First-principles data

KCuC2 (C2/m) | AFQMC | cohesive energy 4.676 eV per atom
cubic barium difluoride, starting from the CaF2 prototype | AFQMC | cohesive energy 5.364 eV per atom; vs experiment: cohesive energy = 5.31 eV per atom (heats of formation)
Ga$_{2}$AlSbAs$_{2}$ (Cm, no. 8) | AFQMC | cohesive energy 3.444 eV per atom
Al2SnTe (I-42d) | AFQMC | cohesive energy 3.419 eV per atom
Bi$_{2}$S$_{2}$Te (C2/m, no. 12) | AFQMC | cohesive energy 3.000 eV per atom
cubic cadmium(II) sulfide (F$\bar{4}$3m, no. 216) | AFQMC | cohesive energy 2.862 eV per atom; vs experiment: CdS (P63mc): cohesive energy = 538 kJ/mol (heats of formation)
zinc-blende AlP (F-43m) | AFQMC | cohesive energy 4.304 eV per atom; vs experiment: cohesive energy = 4.26 eV per atom
CsCl (caesium chloride) (P6$_{3}$/mmc, no. 194) | AFQMC | cohesive energy 3.309 eV per atom; vs experiment: CsCl (Pm-3m): cohesive energy = 3.35 eV per atom (from formation heats)
CaHOF (R3m, no. 160) | AFQMC | cohesive energy 4.771 eV per atom
RbAuC$_{2}$ (P4/mmm, no. 123) | AFQMC | cohesive energy 4.697 eV per atom
BaBeAsH (P3m1, no. 156) | AFQMC | cohesive energy 3.507 eV per atom
NaClF$_{2}$ (R$\bar{3}$m, no. 166) | AFQMC | cohesive energy 2.747 eV per atom
alpha-AgGaO2 (R-3m) | AFQMC | cohesive energy 4.252 eV per atom
CdAl$_{2}$O$_{4}$ (cadmium aluminum oxide) (P$\bar{4}$2m, no. 111) | AFQMC | cohesive energy 5.356 eV per atom
calcium dicarbide-II (C2/c, no. 15) | AFQMC | cohesive energy 5.785 eV per atom
CaGa2SiPN3 (Cm) | AFQMC | cohesive energy 4.523 eV per atom
SnSi$_{5}$C$_{6}$ (Pmm2, no. 25) | AFQMC | cohesive energy 6.154 eV per atom
Na$_{2}$TeO$_{4}$ (sodium tellurate(VI)) (I$\bar{4}$2m, no. 121) | AFQMC | cohesive energy 3.672 eV per atom
BSb (P63mc) | AFQMC | cohesive energy 4.146 eV per atom
K$_{2}$MgGeO$_{4}$ (I$\bar{4}$, no. 82) | AFQMC | cohesive energy 4.548 eV per atom
ferroelectric sodium nitrite | AFQMC | cohesive energy 3.777 eV per atom
NaHSe (sodium hydroselenide) (Cc, no. 9) | AFQMC | cohesive energy 2.728 eV per atom
Ca$_{4}$H$_{6}$BrCl (C2/m, no. 12) | AFQMC | cohesive energy 3.122 eV per atom
MgZnSSe (Pmm2, no. 25) | AFQMC | cohesive energy 3.375 eV per atom